(1,3-cyclohexadiene)(methylcyclopentadienyl)iridium adsorbed on bare Cu(111), non-dissociative adsorption, θ = 0.67 nm⁻² / r2SCAN+rVV10 (remark: partly dissociated, with a bond stretched by over 18%) / shortest bond from adsorbate Ir to surface Cu: 2.45 Å / shortest bond from adsorbate C to surface Cu: 2.27 Å / largest change in Ir-C bond length on adsorption: 2.012 Å / largest change in C-C bond length on adsorption: -0.044 Å / largest change in C-H bond length on adsorption: 0.015 Å